Calculated properties

crystal & symmetry & case & method & remark & result \\
\hline
cubic RuSi & Pm$\bar{3}$m & dissolved Ta, chemical-potential range limited by precipitation of the pure elements or by vacancies forming spontaneously, without other compounds as competing phases & RPBE on r2SCAN geometries & not checked against measurements; this route is in doubt & equilibrium activation energy of diffusion as an interstitial, from its most stable site (Ru-rich) 8.44 eV; equilibrium activation energy of diffusion as an interstitial, from its most stable site (Si-rich) 8.28 eV \\
isolated slab with 6 metal-atom layers built from bulk P42/nmc Hf$_{0.5}$Zr$_{0.5}$O$_{2}$ in the (101) orientation & - & indexed on a 3.6 × 3.6 × 5.2 Å cell, Hf and Zr in alternate planes, with 2 H2O taken up on each face, doped with 1 Ti for Hf per 45 Å² cell, dopants in the second cation layer at the face with the higher vacuum level before doping & PBEsol on r2SCAN+rVV10 geometries & not checked against measurements & solution energy (taking up rutile TiO2 and giving off monoclinic HfO2) 0.000 eV per Ti \\
a Si dangling bond (backed by three N) with As in place of the Si near the interface of Si3N4 on the polar faces of Al0.25Ga0.75N & - & 1.0 Å into the amorphous Si3N4 from interface 2, the N face, (000-1), of Al0.25Ga0.75N against Si3N4 & HISS & one site in one model; the glass itself may hold the carrier; includes a wider rearrangement of the stack; the same calculation in HSE06 missed its lab check & transition level above valence band of Al0.25Ga0.75N (+1/0) 0.86 eV \\
LiF (100) & - & ligand transfer F* + HBr → Br* + HF, which hands Br to a top Li atom (originally bonded to 5 F), cell area 1.18 nm² & r2SCAN+rVV10 & not checked against measurements & adsorption energy before reaction (negative if bound) -0.32 eV; reaction energy (from the separated reactants to the separated products) 0.33 eV; reaction energy (from the separated reactants to the adsorbed products, before desorption) -0.08 eV; desorption energy of the gaseous product 0.41 eV \\
cubic TaC & Fm$\bar{3}$m & Na diffusion via vacancies, occupying the Ta lattice site, associated with a missing Ta atom & r2SCAN meta-GGA & - & Bader charge of Na (at the transition state) 0.78 e; magnetic moment of Na (at the transition state) 0 μB; relaxation volume (at the transition state) 6.1 Å³; shortest Na-C distance (at the transition state) 2.20 Å; shortest Na-Ta distance (at the transition state) 2.46 Å \\
wurtzite AlN & P63mc & Ga on Al's site next to Si on Al's site, charge -1, Cs symmetry & PBEsol at r2SCAN's lattice & - & bond length Si-N (the shortest at the defect, 72-site cell, one k-point) 1.700 Å \\
single Nb atom adsorbed on clean orthorhombic NiSi(010) (Pnma axes, b shortest) & - & - & transition-state theory on rev-vdW-DF2 with r2SCAN+rVV10's prefactor & the same calculation in r2SCAN+rVV10 missed its lab check on barriers; the adatom is only metastable, as it can enter the surface; probably depends on the cell's size; the thin slab distorts; the surface is metastable, as it has a lower form & rate per path of hopping in the second easiest direction (25 °C) 6.6e-30 s⁻¹; rate per path of hopping in the second easiest direction (100 °C) 1.9e-21 s⁻¹; rate per path of hopping in the second easiest direction (250 °C) 8.7e-12 s⁻¹; rate per path of hopping in the second easiest direction (400 °C) 2e-06 s⁻¹ \\
diffusion of the pair of substitutional Ti and a vacancy on Rh sites along the Σ3 (111)[1-10] symmetric tilt grain boundary in CsCl-type RhAl & - & - & RPBE & not checked against measurements; a path might leave an antisite behind; not relaxed in its magnetic state & migration barrier (along [1-10]) 2.12 eV; migration barrier (along [11-2]) 2.12 eV; migration barrier in the easiest direction minus the bulk's -1.29 eV; migration barrier in the easiest direction minus the bulk's, plus the segregation energy -2.86 eV \\
Si-Ge bond-breaking step in wet etching of SiGe (modeled by the SiF$_{3}$-GeH$_{3}$ cluster) by liquid water & - & microsolvated by 3 additional waters, in pure water, associative channel & ωB97M-V/SMD//B3LYP-D4 & this method missed its lab check & electronic energy of the product complex relative to the separated reactants -107.0 kJ/mol \\
amorphous In-Ga oxide (In:Ga = 1:5) & - & O atom (bonded to 3 Ga at 1.85 to 1.89 Å) (the higher in coupling of 2 such), defect-free, quenched sample 4 & LAK on r2SCAN geometries & such values missed their lab check; a learned potential made the glass & quadrupole coupling C_Q of ¹⁷O 6.33 MHz \\
2H-MoS$_{2}$:Br (P63/mmc, [Br] = 3.7×10²⁰ cm⁻³, 1% of S sites) & - & bulk layered, fixed cell of the undoped crystal (r2SCAN+rVV10), periodic neutral dopants, mirror-only m site, SOC excluded & TASK on r2SCAN+rVV10 geometries & not checked against measurements; another form is close in energy, and other methods may prefer it & calculated mean energy of the lowest majority-spin impurity band in the gap (above the valence band edge) 0.83 eV; calculated bottom of the lowest majority-spin impurity band in the gap (above the valence band edge) 0.80 eV; calculated top of the lowest majority-spin impurity band in the gap (above the valence band edge) 0.85 eV; filling of the lowest majority-spin impurity band in the gap 100 %; share on Br of the lowest majority-spin impurity band in the gap 10 %; share on Br's neighbors of the lowest majority-spin impurity band in the gap 61 % \\
BCl$_{3}$ adsorbed on GaN(10$\bar{1}$0) with one NH$_{2}$ on each top Ga and one H on each top N & - & coverage 1.01 × 10¹⁴ cm⁻², molecular state & r2SCAN+rVV10 & - & shortest bond from adsorbate B to surface N 1.57 Å; shortest hydrogen bond (N-H···Cl, from the surface's H to the acceptor) 2.41 Å; largest change in B-Cl bond length on adsorption 0.137 Å \\
amorphous oxide with a metal composition of In:Ga:Zn = 3:2:1 & - & In atom (with a share of the trapped electrons; neighbours O at 2.13, 2.14, 2.37 and 2.54 Å; nearest metal In at 2.88 Å; 3.0 Å from the defect) at interstitial H (charge -1; as a hydroxyl; nearest metals Zn at 2.4 Å, Zn at 2.6 Å, Ga at 2.7 Å, In at 2.7 Å and In at 3.0 Å) & r2SCAN meta-GGA & not checked against measurements; a learned potential made the glass; metals trap two of the electrons, and in HSE06 such forms are almost never as stable as charge +1; includes a lasting rearrangement of the glass; without the cell's charged background, about 0.2 eV higher per unit of positive charge; with the core hole its sign may differ & initial-state In 1s binding-energy shift (relative to its element's mean in the defect-free film) 0.66 eV; initial-state In 1s binding-energy shift (relative to the same atom without the defect) 0.31 eV \\
the reaction SiCl3N(CH3)2* → N(CH3)2* + SiCl3* on Mo/Si-terminated tetragonal MoSi2(110) & - & - & harmonic transition-state theory on RPBE//rev-vdW-DF2 & only an estimate, as no saddle converged; the reactant is unbound in this method, so this means little & log10 of the forward rate constant in s⁻¹ (200 °C) 6.1; log10 of the forward rate constant in s⁻¹ (300 °C) 7.5; log10 of the forward rate constant in s⁻¹ (400 °C) 8.4 \\
tetragonal NbP & I4$_{1}$md & free-standing 1.09 nm thick (112) film, thickness: 10 atomic layers, non-equivalent faces, top termination: Nb, top-side adsorbate: Cl (ordered, 3.4 atoms/nm²), T = 300 K, J ∥ [1$\bar{1}$0] & r2SCAN meta-GGA & not checked against measurements; magnetic here, unlike the bulk, perhaps spuriously; functionals differ widely on its moments & ballistic conductance per width 2.55 G₀/nm; ballistic conductance per cross-sectional area 0.180 ×10¹⁵ S/m²; ratio to the bulk's ballistic conductance per area 2.73; ratio to the bulk's conductivity (at the same constant relaxation time) 1.01; share of the ballistic conductance in the majority spin channel 63 %; ratio to the clean film's ballistic conductance (along the same crystal direction) 1.04 \\
amorphous In-Ga oxide (In:Ga = 1:2) & - & O atom (neighbours Ga at 1.83 Å (which has 4 O), In at 2.10 Å (5 O), In at 2.26 Å (5 O)), defect-free, quenched sample 4 & r2SCAN ΔSCF & not checked against measurements; a learned potential made the glass & core-level O 1s binding-energy shift (relative to its element's mean in the defect-free film) 0.15 eV \\
aqueous conversion of [Ti(SO4)(H2O)5]⁺ (octahedral, doublet, ligand bound by 1 sulfuryl O) to [Ti(SO4)(H2O)4]⁺ (octahedral, doublet, ligand bound by 2 sulfuryl O) & - & balanced by liquid water; ligand, in any protonation state: sulfate & LC-ωPBE-D3(BJ)/SMD//B3LYP-D4 with no outer waters & not checked against measurements & standard Gibbs energy change at 25 °C 8.6 kJ/mol \\
clean (110) surface of GaSb & - & etch step (*Sb)2(*SbBr)GaBr → the surface without it + GaBr(g) (GaBr leaving; once the site has reacted with 1 Br2), cell area 1.58 nm² & HSE06-D3(BJ)//r2SCAN+rVV10 & not checked against measurements; it's only for a move to another site & reaction energy (to the adsorbed products, before desorption) 1.11 eV \\
the gas-phase dissociative electron attachment e⁻ + Co(CO)2(NO)(NH3) → Co(CO)2(NO)⁻ + NH3 & - & - & CCSD(T)//ωB97X-D3(BJ) & not checked against measurements; some of this molecule's thresholds have a large triples correction & thermochemical threshold energy at 0 K -0.69 eV \\
alpha-quartz SiO2 & P3221 & Mg on Si's site next to interstitial Li, charge 0, spin 1/2, about C1 symmetry, nucleus: O with 2 Si at 1.59 to 1.63 Å, 2.53 Å from the atom with the most spin & r2SCAN on HSE06 geometries & in a test radical the isotropic part was over 25% off the all-electron value & isotropic ¹⁷O hyperfine coupling a -3.78 MHz; axial ¹⁷O hyperfine coupling b (A∥ = a + 2b) -9.58 MHz \\
the reaction CH2N* → HCN* + H* on Pt(111) & - & - & rev-vdW-DF2 & - & C-H distance in the transition state (breaking bond) 1.37 Å; magnitude of the transition state's imaginary frequency (rigid slab) 589 cm-1; net Bader charge on the adsorbate in the transition state -0.27 e; zero-point correction to the forward barrier -0.17 eV \\
bare W(110) & - & C atom (bonded to H and 2 C, and to W of the surface; one of 2 alike) of intact adsorbed benzotriazole, coverage 0.88 per nm² & RPBE ΔSCF on r2SCAN+rVV10 geometries & not checked against measurements & core-level C 1s binding-energy shift (relative to C bonded to H and 2 C in gaseous benzotriazole, a mean over 2 such atoms, after adding the adsorbate-free surface's work function) -1.77 eV \\
bare β-Si3N4(10-10) & - & Cl atom (bonded to B, and to Si of the surface; one of 2 alike) of intact adsorbed BCl3, coverage 0.76 per nm² & HSE06 ΔSCF on r2SCAN+rVV10 geometries & its lab check passed, but had no case like this; at best metastable, as a reacted form is lower; a bond of the surface opens & core-level Cl 2p3/2 binding energy (from the vacuum level of the adsorbate-free surface, calibrated to one measured line) 207.09 eV \\
unpassivated germanium (100) in the p(2×2) tilted-dimer structure & - & Ta atom (bonded to 5 Cl, and to Ge of the surface) of intact adsorbed TaCl5, areal coverage of 0.78 per square nanometer & r2SCAN on r2SCAN+rVV10 geometries & - & Bader charge of Ta (ground state) 2.28 e \\